CaPdSn2 [Cmcm], (001) surface, ending in Sn over CaPd / DFT (r2SCAN) / vacuum work function: 4.2 eV
AcAl3O7Sr [Cmm2, orthorhombic], neutral missing aluminum atom (V_Al), Wyckoff position 4e at (0, 0.14, 0.53), Al-rich limit / DFT (r2SCAN) / defect formation energy without geometry optimisation: 13.39 eV / change in net magnetisation: 1 μB
K2Mn(SO4)2·2H2O [P-1, triclinic], (010) facet, H-terminated, with O beneath / r²SCAN+U / local magnetic moment of the topmost Mn atoms: 4.28 μB
ordered inverse spinel Ga2MgO4 [P4122, tetragonal], (100) facet, terminated by half a layer of Ga2O4, with MgGa3O4 beneath, from the bulk band edges / hybrid DFT (HSE06) / EA: 3.8 eV
Zn(AlxGa1−x)2O4 (x = 0.875) [Fd-3m, cubic], random mixed crystal / DFT (r2SCAN) / mean atomic volume: 10 Å3/atom
Ba3In2O6 [I4/mmm, tetragonal], pair of Ba_In and In_Ba antisite defects, charge: 0 / DFT (r2SCAN) / swap energy ΔE_swap for two nearby atoms: 2.47 eV
B4RhY [Pbam, orthorhombic], (010) facet, terminated by 2 B, with Y beneath / DFT (r2SCAN) / E_surf: 2.9 J m-2
La2O5Si [P21/c, monoclinic], substitutional arsenic on the silicon site (As_Si) / r²SCAN with HSE06 band edges / luminescence band width at 300 K for capture of a hole by the defect with charge -3: 0.60 eV